First-principles data

| crystal | case | method | remark | result |
|---|---|---|---|---|
| amorphous In-Ga-Zn-O (In:Ga:Zn = 2:1:3) | interstitial H (charge 0; as H on metal; nearest metals Zn at 1.7 Å, Zn at 1.8 Å, Zn at 2.1 Å, Zn at 3.5 Å and Ga at 3.5 Å) | HSE | not checked against measurements; a learned potential made the glass; the structure isn't a minimum in HSE06 | energy relative to the mean of the two neighbouring charge states, positive if this form is never stable, counting only the hydride at -1 2.31 eV |
| gas-phase protolysis MoH2Cp2 + CH3CH2OH → MoH(CH3CH2O)Cp2 + H2 | - | transition-state theory with Eckart tunneling on ωB97M-V//ωB97X-D3(BJ) | this method missed its lab check on rates | log10 k at 100 °C (high-pressure limit, k in cm³ molecule⁻¹ s⁻¹) -46.0; log10 k at 200 °C (high-pressure limit, k in cm³ molecule⁻¹ s⁻¹) -39.5; log10 k at 300 °C (high-pressure limit, k in cm³ molecule⁻¹ s⁻¹) -35.1; log10 k at 400 °C (high-pressure limit, k in cm³ molecule⁻¹ s⁻¹) -32.0 |
| aqueous [La(SO4)(H2O)8]⁺ | capped square antiprismatic, singlet, ligand bound by 1 sulfuryl O; ligand, in any protonation state: sulfate | B3LYP-D4/C-PCM with no outer waters | - | oxygen–hydrogen bond length for the most positive hydrogen 0.970 Å; ZPE correction 545.1 kJ/mol; ligancy of La 9 |
| amorphous Ga-Zn oxide (Ga:Zn = 1:5) | Ga atom (bonded to 4 O; 3.53 Å from the defect) at an O vacancy holding one H (charge -1; as H on metal; the missing O was bonded to 2 Ga and 1 Zn; nearest metals Ga at 1.6 Å, Zn at 2.0 Å, Ga at 2.9 Å, Zn at 3.0 Å and Zn at 3.3 Å) | r²SCAN | such values missed their lab check; a learned potential made the glass; metals trap two of the electrons, and in HSE06 such forms are almost never as stable as charge +1 | ⁷¹Ga QCC (C_Q) -17.3 MHz; electric field gradient asymmetry parameter 0.73 |